Calculated properties

Task: estimate the DFT (PBE) result for Y2FeC4 (Ibam).
Answer: energy of formation -0.31 eV per atom

Q: What does HSEsol give for LaSbSe (P4/nmm)?
A: The density is 6.92 g/cm³ and the energy above competing phases is -112 meV/atom.